DFT results

Zn2HfO4 in Imma | SevenNet-l3i5+D3(BJ) (machine-learned potential) | ΔH_f -2.3 eV atom⁻¹
Al2BP2As in P3m1, -1.5% biaxial strain in the (10-10) plane | WC | E_strained − E_unstrained 5.468 meV per atom | average in-plane stress (σ_xx + σ_yy)/2 (tensile > 0) -3.251 GPa